* monoclinic Ba2SrV6O15 (space group C2, #5): PBE+U a-axis lattice constant 17.05 Å, length of lattice vector b 4.013 Å, lattice parameter c 9.107 Å, lattice angle β of the conventional cell 104.1 °
* orthorhombic Ba2Co3As2P2 (space group Ibam, #72): PBE atomic volume 22.7 Å^3/atom
* hexagonal ZnSc2PbO6 (space group P-6m2, #187): PBE a-axis lattice constant 3.619 Å, lattice parameter c 11.43 Å, density 5.873 g/cm^3, average distance from each atom to its closest neighbor 2.068 Å
* cubic CaCl2 (calcium dichloride) (space group Fm-3m, #225), ε_biax = +3% in the (001) plane, all other strains zero: AM05 (remark: without LO-TO splitting) top zone-centre optical mode 186 cm⁻¹
* MgZn3O4 (space group I-42m), +3% biaxial strain in the (100) plane, other dimensions held: PBE (remark: without LO-TO splitting) top zone-centre optical mode 478 cm⁻¹
* triclinic InGa3AlN5 (space group P1, #1), P1-ordered, unlike-pair fraction 80%: PET-OMAD-S (machine-learned potential) modulus of rigidity (Hill average) 85.72 GPa, Hill Young's modulus EH 220.4 GPa, Γ-point frequency of the computational cell's topmost phonon branch 703.2 cm⁻¹, energy relative to the Cm ordering -2.357 meV per atom
* monoclinic ordered In0.25Ga0.75Se (space group Cm, #8): PBE+D3(BJ) a-axis lattice constant 16.27 Å, length of lattice vector b 3.838 Å, lattice parameter c 6.656 Å, density 5.165 g/cm^3, average distance from each atom to its closest neighbor 2.497 Å, lattice angle β of the conventional cell 98.00 °
* monoclinic PtNiGe2 (space group P21/c, #14): PBEsol electronic density of states near the Fermi level (within about 0.4 eV) 0.298 states/eV per atom
* trigonal Mg2Cd3Zn3O8 (space group P3m1, #156), uniaxial [0001] strain of +2.4%, laterally clamped: PBEsol (remark: doubtful: the gap is so narrow that the bands may be inverted) electron effective mass 0.11 m_e
* Li2TaNbS6 (space group R3): PBE (remark: doubtful: it includes the strain energy of another functional's geometry) formation energy from the elements -0.95 eV atom⁻¹
* Sb2Te3 (diantimony tritelluride), atomically thin sheet, uniaxial Δa/a0 = +1.6%, with a the shortest lattice vector: PET-OMat-S (machine-learned potential) lowest zone-center optical phonon frequency (negative if imaginary) 44.32 cm⁻¹
* tetragonal Sc2AgCuCl8 (space group P-4, #81), +3% (110) biaxial strain: SevenNet-l3i5 (machine-learned potential) atomic volume 31.1 Å^3/atom